Computed values

r2SCAN+rVV10 run on Si(001)-(2×1) surface terminated with hydrogen except at the reaction site, band of the umbrella of SiH3 bonded to Si (mixed with the umbrella of SiH3 bonded to Ge; one mode per cell) at the reacting site after the step Si2H6(g) → SiH3* + SiH3* (at neighbouring atoms of two dimers in one row (bare Si and bare Ge)), 2.4 nm² cell (remark: the product may have lower forms) finished: share of the assigned vibration in the band = 71 %
r2SCAN+rVV10 run on amorphous SiO2 surface carrying 4.1 × 10¹⁴ OH/cm², band of the twist of CH2 bonded to C and N (mixed with the rock of CH3 bonded to C; 3 modes per cell) at the reacting site before the step O-H* + O-Hf(NEtMe)3* → (O)2Hf(NEtMe)2* + HNEtMe (earlier: Hf(NEtMe)4 binds at O-H and loses NEtMe as HNEtMe), 1.5 nm² cell (remark: one small patch, and a learned potential made the glass) finished: share of the assigned vibration in the band = 66 %